Crystal & Symmetry & Method & Bulk modulus [GPa] \\
\hline
HoCoSn & Pnma & r2SCAN meta-GGA & 80 \\
Ta₄Si₅As₃ & P4mm & r2SCAN meta-GGA & 174 \\
Ir₅Pt₂ & R3̄m & r2SCAN meta-GGA & 341 \\
Ca₃GaO & Pm3̄m & r2SCAN meta-GGA & 56 \\